crystal  symmetry  case  functional  lowest zone-center optical phonon frequency (negative if imaginary) [cm⁻¹]
Mg$_{3}$ZnS$_{4}$  R$\bar{3}$m  -  r2SCAN  78.88
Ge$_{3}$Si$_{7}$  Imm2  +1% [010] uniaxial strain  PBEsol  76.46
BaAuIn$_{3}$  I4mm  under biaxial strain of +2% in the (110) plane  PET-MAD-S 1.6 (machine-learned potential)  46.05
Ti$_{4}$Ru  I4/m  -  PET-MAD-S 1.6 (machine-learned potential)  125.2